Computed values

lutetium sesquitelluride (R$\bar{3}$) by r²SCAN → unit-cell edge length a 7.436 angstrom, unit-cell parameter c 21.26 angstrom